Simulation summary

* amorphous InGaZnO4 cooled from the melt at 3 K/ps, O atom (bonded to 1 In, 1 Ga and 2 Zn; 2.93 Å from the defect) at interstitial H (charge +1; as a hydroxyl; nearest metals Zn at 2.4 Å, Zn at 2.5 Å, In at 2.6 Å, In at 2.8 Å and Ga at 3.3 Å): r²SCAN (remark: such values missed their lab check; a learned potential made the glass) ¹⁷O C_Q -1.52 MHz, asymmetry ηQ of the quadrupole coupling tensor 0.30